Simulation summary

1. YO(OH) in P21/m, holes: HSE06+SOC Seebeck coefficient at 900 K (doping 1e+18 per cm³) 745 μV/K, Seebeck coefficient at 900 K (doping 1e+19 per cm³) 546 μV/K, Seebeck coefficient at 900 K (doping 1e+20 per cm³) 350 μV/K, Seebeck coefficient at 900 K (doping 1e+21 per cm³) 172 μV/K